Calculated properties

CaMg<sub>4</sub>Rh (Pmma), neutral O at an interstitial site, 48-atom supercell / HSEsol / DOS within ~0.4 eV of E<sub>F</sub> 0.422 states/eV per atom